Calculated properties

According to DFT (r2SCAN), a neutral Ge vacancy (site 2 of 2) in Y2Ge (space group P31m) (27-atom cell, Y-rich) has a formation energy of 1.04 eV.
At the hybrid DFT (HSE06) level, Ga₄Al₂AsSb₅ (space group P3m1) shows a theoretical widest gap near the Fermi level of 0.246 eV and a theoretical gap between filled and empty levels of 0.246 eV.